Computed values

According to optB86b-vdW, Cl substituting for Se in hexagonal MoSSe (space group P-6m2) (1/8 substitution) (remark: doubtful: it includes the strain energy of another functional's geometry) has a substitution energy of 0.4 eV.